Simulation summary

| crystal | system | functional | remark | initial-state component of the Si 2p binding-energy shift, referenced to the average peak position inside the pristine Si0.5Ge0.5 [eV] |
|---|---|---|---|---|
| coherently strained Si0.5Ge0.5 on (001) silicon | Si atom (bonded to 3 Si at 2.35 to 2.39 Å; 2.1 Å from the defect's centre; 0.7 Å into the Si0.5Ge0.5 from the interface) at a Si vacancy (charge -1; spin moment 1 μB; 2.1 Å into the Si0.5Ge0.5 from the interface) in a stack | PBEsol ΔSCF on HSE06 geometries | atoms' shifts narrowly missed their lab check; one small model of the interface; the frozen core made Si's shifts 12% too large in test molecules | -0.39 |